Computed values

TiWMoAl (F-43m)
functional: SOGGA
electronic DOS in a window of about ±0.2 eV centered on the Fermi energy: 1.132 states/eV per atom
Fermi-surface average of v_F: 2.434 10⁵ m/s